Calculated properties

subsurface H interstitial in Ru(0001), weakest-bound H at 10.5 atoms/nm² (6/cell), most stable site at 2.15–4.3 Å depth, others still adsorbed
functional: BEEF-vdW on rescaled rev-vdW-DF2 geometries
remark: the same calculation in rev-vdW-DF2 missed its lab check on pure metals; reference state: metastable, as a structure with another adatom moved lies lower
ΔE vs. H(ads): 0.85 eV